## the reaction Rh(EtCp)(cod)* + O* → Rh(cyclo[CH2CH2CHCHCH2CHCHCH])(EtCp)* + OH* on Rh(111) precovered with 7.6 O per nm², 1.57 nm² cell, cod: 1,5-cyclooctadiene
optB88-vdW//rev-vdW-DF2 results
remark: the same calculation in rev-vdW-DF2 missed its lab check on clean surfaces' barriers; includes a transfer of charge that depends on the cell, and is probably overstated; the layer has a lower arrangement that the search missed; the layer rearranges into a higher form than its reference, and a lower one may exist; the search may have missed a lower arrangement of the layer
activation barrier with respect to the separately adsorbed reactants: 0.88 eV

## the reaction cyclo[CH(O)CHCHCHCHCH]* + O* → cyclo[CCHCHCH(O)CHCH]* + OH* on Ir(100)
RPBE//rev-vdW-DF2 results
remark: the barrier may be too low, as DFT didn't follow the whole path; a lower minimum lies just before the saddle
activation barrier with respect to the separately adsorbed reactants: 1.32 eV